First-principles data

crystal & case & method & remark & ΔH(298 K) relative to separated reactants [kJ/mol] \\
\hline
entrance-channel complex for gas-phase formation of SiH$_{2}$ClSiHI$_{2}$ from SiH$_{2}$I$_{2}$ and SiHCl by insertion & total electron spin 0 & PBE0-D3(BJ)//ωB97X-D3(BJ) & not checked against measurements & -41.0 \\